Simulation summary

orthorhombic K2Na2Sb2F10·3H2O in #63 by r2SCAN shifted to the HSE06 gap → refractive index in the long-wavelength limit 1.52, optical dielectric constant 2.31, refractive index n (λ = 589 nm) 1.54, double refraction at long wavelengths 0.036, birefringence Δn at 589 nm 0.037, Abbe number Vd 45
orthorhombic Cs2AgCuCl4 in #70 by r2SCAN+rVV10 shifted to the HSE06 gap → refractive index in the long-wavelength limit 1.72, optical dielectric constant 2.97, refractive index n (λ = 589 nm) 1.75, double refraction at long wavelengths 0.035, birefringence Δn at 589 nm 0.036, Abbe number Vd 39
cubic RbNa3Pa4O12 in #204 by r2SCAN shifted to the HSE06 gap → refractive index in the long-wavelength limit 1.94, optical dielectric constant 3.76, refractive index n (λ = 589 nm) 1.98, Abbe number Vd 36, E_onset (direct absorption, α = 1/μm) 5.54 eV, calculated energy difference ΔE (absorption onset minus band gap) 0.53 eV
monoclinic Sn2TeS3 in #12 by r2SCAN+rVV10 shifted to the HSE06 gap → refractive index in the long-wavelength limit 3.00, optical dielectric constant 9.01, refractive index n (λ = 589 nm) 3.41, double refraction at long wavelengths 0.070, birefringence Δn at 589 nm 0.227, E_onset (direct absorption, α = 1/μm) 1.32 eV